Computed values

compound & space group & functional & color coordinate L* & a* value & CIELAB b* & colour coordinate C* (CIELAB) \\
\hline
Nb2AlSb3 & P-4m2 & DFT-r2SCAN & 75 & -1 & -2 & 2 \\
MgPd9Cu2 & P4/mmm & DFT-r2SCAN & 85 & 1 & 3 & 3 \\
Ba2Pt4Ge3Bi & P-4m2 & DFT-r2SCAN & 81 & -6 & 14 & 15 \\
CrMnFeGa & I-4m2 & DFT-r2SCAN & 81 & -1 & 10 & 10 \\
La2Mg4PdAg & Amm2 & DFT-r2SCAN & 85 & 1 & 2 & 2 \\
TiRh4Zn3 & P4/mmm & DFT-r2SCAN & 78 & 1 & -2 & 2 \\
Ru4RhAl5 & P4/mmm & DFT-r2SCAN & 65 & 12 & -4 & 13 \\
TiAuB & Cmcm & DFT-r2SCAN & 76 & 1 & 3 & 3 \\